DFT results

## cyclohexasulfur (sulphur), under biaxial strain of +2.25% in the (0001) plane, other dimensions fixed
HSE06+D3 results
remark: doubtful
harmonic average of the effective mass of holes over crystal directions: 2.904 m_0

## Mn2Li5Ga (space group Pbam)
PET-OMat-S (machine-learned potential) results
min. optical phonon freq. at Γ (imag. as negative): 31.33 cm^-1

## YRh2GeP (space group I4mm)
MACE-MPA-0 (machine-learned potential) results
remark: without LO-TO splitting
highest Γ-point phonon frequency: 337 cm^-1

## trigonal Mn2Co3Ge (space group No. 164), at 6 gigapascals
PBEsol results
DOS near E_F (about ±0.2 eV): 0.332 states/eV per atom
spin polarization ratio near the Fermi energy: 99.66 %
Voigt–Reuss–Hill shear modulus: 115.5 GPa
VRH-averaged elastic modulus E: 301.3 GPa
single-crystal elastic constant C11: 448.4 GPa
single-crystal elastic constant C12: 177.4 GPa

## V6NiBi2 (space group P-62m), on the lattice of Ti6NiBi2
PET-OMat-S (machine-learned potential) results
single-crystal elastic constant C44: 17.56 GPa
Poisson's ratio ν_H in the Hill approximation: 0.316
polycrystalline longitudinal sound velocity: 3.450 km s⁻¹
transverse sound velocity v_t of the polycrystalline aggregate: 1.791 km s⁻¹
Θ_D (elastic): 225.3 K

## orthorhombic Fe4Ni3Pt2 (space group No. 44)
PET-OMat-S (machine-learned potential) results
formation energy per atom: -0.12 eV/atom

## tetragonal NaHO (space group No. 129)
rev-vdW-DF2 results
calculated minimum direct band gap: 3.284 eV

## tetragonal Pb3Sc2Cr2As2O5 (space group No. 139)
HSE06 results
net magnetization: 0.00 μB per atom

## tetragonal Cs2RuCl2Br4 (space group No. 139)
BLYP results
remark: doubtful: it includes the strain energy of another functional's geometry
formation energy per atom: -1.33 eV/atom

## Cs3FeO4 (space group I4/mmm)
HSE06 results
formation energy per atom: -1.17 eV/atom

## hexagonal PtZn2Si (space group No. 194)
PBEsol results
remark: doubtful: the k-mesh, or the interpolation on it, may be too coarse
DOS near E_F (about ±0.2 eV): 0.215 states/eV per atom

## Gd4Ru7Ge6 (space group Im-3m)
PBE+U results
maximum local spin moment: 6.890 Bohr magnetons